We ran r²SCAN+rVV10 on K5CaTaP4 (Cc) and found that its hole effective mass at 2 degrees from the crystallographic c direction is 2.6 m_0, its effective hole mass along a direction tilted 2° from the normal to the b–c plane is 9.1 m_0 and its effective mass of holes in the b direction is 13 m_0. We ran r²SCAN+rVV10 on ZrPm$_{2}$Cs$_{2}$Se$_{6}$ (C2/m) and found that its effective mass of holes in the b direction is 0.48 m_0, its m$_{h}$* (∥ a) is 0.53 m_0 and its effective hole mass along the ab-plane normal is 17 m_0. When CdMgSe$_{2}$ (Pmc2$_{1}$) is calculated with r²SCAN+rVV10, the m$_{h}$* (∥ a) is 1.0 m_0, the effective hole mass along the crystallographic c axis is 1.8 m_0 and the effective mass of holes in the b direction is 1.9 m_0. When LaSrLiS$_{3}$ (Pnma) is calculated with r2SCAN, the m$_{h}$* (∥ a) is 1.0 m_0, the effective hole mass along the crystallographic c axis is 1.0 m_0 and the effective mass of holes in the b direction is 3.1 m_0. We ran r²SCAN+U on MgMnTeO6 (P-31c) and found that its valence-band hole effective mass within the ab plane is 5.6 m_0 and its effective hole mass along the crystallographic c axis is 2.2 m_0. We ran r²SCAN+rVV10 on HgCaSrP$_{2}$ (Cmc2$_{1}$) and found that its m$_{h}$* (∥ a) is 0.15 m_0, its effective mass of holes in the b direction is 0.53 m_0 and its effective hole mass along the crystallographic c axis is 0.96 m_0. We ran r2SCAN on Gd2SeCl4 (C2/c) and found that its effective hole mass along the crystallographic c axis is 0.52 m_0. We ran r²SCAN+rVV10 on KNaHgTe2 (I-4m2) and found that its valence-band hole effective mass within the ab plane is 2.9 m_0 and its effective hole mass along the crystallographic c axis is 0.11 m_0. We ran r²SCAN+rVV10 on Tl3PmSm2S6 (C2/m) and found that its effective hole mass along the ab-plane normal is 0.22 m_0, its effective mass of holes in the b direction is 0.52 m_0 and its m$_{h}$* (∥ a) is 0.52 m_0. When Sr$_{3}$Li$_{2}$Si$_{2}$ (Pbcm) is calculated with r2SCAN, the effective hole mass along the crystallographic c axis is 0.37 m_0, the effective mass of holes in the b direction is 1.1 m_0 and the m$_{h}$* (∥ a) is 1.3 m_0. When Ga$_{2}$PbI$_{6}$ (R3) is calculated with r²SCAN+rVV10, the valence-band hole effective mass within the ab plane is 2.2 m_0 and the effective hole mass along the crystallographic c axis is 0.72 m_0. We ran r²SCAN+rVV10 on SrYCuSe3 (P21/m) and found that its effective mass of holes in the b direction is 0.41 m_0, its m$_{h}$* at 12° from [101] is 8.8 m_0 and its m$_{h}$* at 9° from [10−1] is 38 m_0. When Cu4P3Se4 (P-1) is calculated with r2SCAN, the effective hole mass along a direction tilted 27° from the normal to the b–c plane is 0.56 m_0, the m$_{h}$ at 31° to the (001) plane normal is 2.6 m_0 and the hole effective mass at 40 degrees from the crystallographic c direction is 3.8 m_0. When V$_{3}$CrLi$_{2}$O$_{8}$ (C2/c) is calculated with r²SCAN+U, the hole effective mass at 5 degrees from the crystallographic c direction is 1.4 m_0, the effective hole mass along a direction tilted 5° from the normal to the b–c plane is 11 m_0 and the effective mass of holes in the b direction is 21 m_0. We ran r2SCAN on RhAg$_{4}$F$_{7}$ (C2/m) and found that its effective mass of holes in the b direction is 2.3 m_0, its m$_{h}$* at 22° from [101] is 7.1 m_0 and its m$_{h}$* at 30° from [10−1] is 9.7 m_0. When Li$_{2}$PtF$_{6}$ (lithium hexafluoroplatinate(IV)) (P4$_{2}$/mnm) is calculated with r2SCAN, the valence-band hole effective mass within the ab plane is 7.3 m_0.